Calculated properties

| Crystal | Space group | System | Functional | Result | experiment |
|---|---|---|---|---|---|
| Ag3O | P-31m, trigonal | - | r²SCAN with the coupling to phonons | Sommerfeld constant γ from r2SCAN 1.57 mJ/(mol K²) | - |
| BiTaO4 | Pnna | - | r2SCAN | optical dielectric constant calculated with r2SCAN 5.29 | - |
| Sr3Ca3P2Cl6 | I2_13, cubic | - | r2SCAN | optical dielectric constant calculated with r2SCAN 3.91 | - |
| TcAs | P-62c | - | r2SCAN | density 9.01 g/cm3; ΔE vs. competing phases 146 meV per atom; cohesive energy of the solid 4.69 eV per atom; total DOS at the Fermi energy 0.47 per eV per atom | - |
| LaCuSb2 | P4/nmm, tetragonal | - | r²SCAN+rVV10 | volume per atom 24.7 Å3/atom | - |
| SrCdTlH | P4/nmm, tetragonal | - | rev-vdW-DF2 | net magnetization 0.00 μ_B/atom | - |
| Rb2LiPS4 | C2/c, monoclinic | - | r2SCAN | ΔE vs. competing phases -34 meV per atom | - |
| Cu4TiTe4 | I-42m | - | r2SCAN | density 6.31 g/cm3; ΔE vs. competing phases 0 meV per atom; cohesive energy of the solid 3.61 eV per atom | - |
| NaMnSb | P4/nmm | transition: Néel | r²SCAN+rVV10 fit to orders, Monte Carlo | T_N (fit to magnetic configurations) 397 K | Néel temperature = 380 K (PbFCl type) |
| ZnSnS2 | P3m1, trigonal | - | r²SCAN+rVV10 | density 4.52 g/cm3; ΔE vs. competing phases 115 meV per atom; cohesive energy of the solid 3.46 eV per atom | - |
| PbHgBr4 | C2/m | - | optB86b-vdW | density 6.20 g/cm3; ΔE vs. competing phases 36 meV per atom | - |
| NaLaO2 | R-3m, rhombohedral | - | a learned potential, harmonic, on a structure that the potential relaxed and DFT didn't | lowest Γ-point optical phonon frequency from a machine-learned potential (negative if imaginary) 104 cm-1; maximum phonon frequency at Γ from a machine-learned interatomic potential (no NAC) 435 cm-1; lowest vibrational wavenumber among modes that double the unit cell (machine-learned force field, negative when imaginary) 36 cm-1; largest imaginary phonon frequency from a machine-learning potential (given as negative, 0 if none) 0 cm-1; highest phonon wavenumber calculated with a machine-learning force field 538 cm-1; mean phonon frequency ⟨ω⟩ (MLIP) 236 cm-1 | - |
| BiAl(BO3)2 | R-3, rhombohedral | - | r2SCAN | high-frequency relative permittivity 3.91; min ω_opt(Γ) 120 cm-1; highest zone-centre phonon wavenumber with the longitudinal-optical (LO) correction 1387 cm-1 | - |
| Zr5Pb3Se | P6_3/mcm, hexagonal | - | PBEsol | intrinsic resistivity at 300 K 52.3 μΩ cm | - |
| Hf2CoCuSn2 | I-42d, tetragonal | - | r2SCAN | E_form -0.45 eV per atom | - |
| LiCuP | P4/nmm | - | phonons alone in r²SCAN, at 300 K | mean free path of conduction electrons at 300 K with the r2SCAN meta-GGA 10.5 nm | - |
| RhIrAl2 | Fm-3m, cubic | - | PBEsol | E_form -1.01 eV per atom | - |
| LaRh2Si2 | I4/mmm | - | r²SCAN+rVV10 | density 7.63 g/cm3; cohesive energy of the solid 6.23 eV per atom; total DOS at the Fermi energy 0.513 per eV per atom | - |
| Li4S | I41/amd | - | time-dependent LDA | energy loss at the strongest EEL peak by time-dependent density functional theory 13.2 eV | - |
| LuAgPb | F-43m, cubic | - | anisotropic Eliashberg theory in PBEsol, with spin-orbit coupling | Tc within anisotropic Migdal-Eliashberg theory (SOC included) 0.0 K | - |
| PtThTe | P4/nmm, tetragonal | - | r2SCAN | E_form -1.34 eV per atom | - |
| TlEr2In3O9 | P6_3cm, hexagonal | - | r2SCAN | E_form -2.33 eV per atom | - |
| CsPbBO3 | P2_13, cubic | - | HSE06 | volume per atom 21.9 Å3/atom | - |
| Ti2MoGeC2 | P63/mmc | - | r2SCAN | density 6.50 g/cm3; ΔE vs. competing phases 79 meV per atom; cohesive energy of the solid 6.32 eV per atom; total DOS at the Fermi energy 0.43 per eV per atom | - |